Formula & Case & Theory & Remark & Hf 4f7/2 BE (vs. E_vac of the adsorbate-free surface, one-point calibration to experiment) [eV] \\
\hline
bare monoclinic-phase HfO2 (001) substrate & surface Hf atom (bonded to 4 O, and to 2 C of the adsorbate; 0.8 Å below the adsorbate-free surface's top heavy atom) beside intact adsorbed RuCp2, coverage = 0.95/nm2 & HSE06 ΔSCF on r2SCAN+rVV10 geometries & its lab check passed, but had no case like this; the surface is metastable, as it has a lower form; its calibration, in a metal, may not carry over; a bond of the surface opens; less sure, as electrons probably drifted into a level that the hole pulls down; less sure for a transition metal in a compound & 22.26 \\